DFT results

CuPt-type In0.5Ga0.5As
functional: r2SCAN+rVV10
bulk modulus K: 65 GPa

ordered AlAs0.75Sb0.25 (Cm, #8), (010) in-plane biaxial strain of +3%
functional: HSE06@PBE
theoretical bandgap energy: 1.28 eV